Computed values

We ran ωB97X-D3(BJ) on the gas-phase silyl-transfer TS leading from the reactants MoOCl3 and SiH4 to the products MoO(SiH3)Cl2 and HCl (on the doublet surface) and found that its distance between the Mo and Cl atoms of the bond being broken is 2.50 Å, its Mo-Cl Mayer bond order (breaking bond) is 0.59, its distance between the H and Si atoms of the bond being broken is 2.00 Å, its H-Si Mayer bond order (breaking bond) is 0.17, its forming Mo–Si bond length is 2.63 Å and its Mayer bond order (MBO) of the Mo–Si bond being formed is 0.78.

When a free-standing 0.88 nm thick (100) film of CoSi [P213] (16 atomic layers, both faces Co/Si-terminated and cut 0.87 Å above the next Co/Si layer) is calculated with PBEsol + non-self-consistent spin-orbit coupling on rescaled r2SCAN geometries (remark: functionals differ widely on its moments), the Fermi-level DOS per atom is 0.840 states/(eV atom).

We ran ωB97X-D3(BJ) on the transition state of the gas-phase ligand exchange Al(CH3)2Cl + Si2H6 → AlH(CH3)2 + SiH3SiH2Cl (singlet path) and found that its forming Si–Cl bond length is 2.33 Å and its Mayer bond order (MBO) of the Si–Cl bond being formed is 0.64.

When a near-interface Si_C defect in SiO2/4H-SiC(11-20) (0.3 Å into the 4H-SiC from interface 2, at a site bonded to 1 O + 3 Si) is calculated with HSE06 (remark: one site in one model; this method missed its lab check), the thermodynamic transition level ε(+1/0) relative to the 4H-SiC valence band maximum is 1.29 eV, the E_C − E(+1/0) for 4H-SiC is 1.84 eV, the trap energy E_T − E_V for the +1/0 transition, with respect to the a-SiO2 valence band is 3.40 eV and the separation between the amorphous SiO2 conduction-band edge and the +1/0 trap level, E_C − E_t is 4.07 eV.